{"formula": "Ta₅N₆", "sg": "P6₃/mcm, #193", "case": "C bound to the N vacancy", "xc": "PBEsol on rescaled r2SCAN geometries", "remark": "not checked against measurements; the real crystal is probably full of vacancies, unlike this ideal one", "log10 of the vacancy-to-host-atom ratio at which half of the carbon is trapped at 100 °C": -73.9, "log10 of the vacancy-to-host-atom ratio at which half of the carbon is trapped at 400 °C": -41.1, "log10 of the vacancy-to-host-atom ratio at which half of the carbon is trapped at 800 °C": -25.9}
{"formula": "Ni₂Al₃", "sg": "P3̄m1, #164", "case": "C bound to the Al vacancy, the lowest of the inequivalent Al sites", "xc": "PBEsol on rescaled r2SCAN geometries", "remark": "not checked against measurements", "log10 of the vacancy-to-host-atom ratio at which half of the carbon is trapped at 100 °C": -24.0, "log10 of the vacancy-to-host-atom ratio at which half of the carbon is trapped at 400 °C": -13.6, "log10 of the vacancy-to-host-atom ratio at which half of the carbon is trapped at 800 °C": -8.7}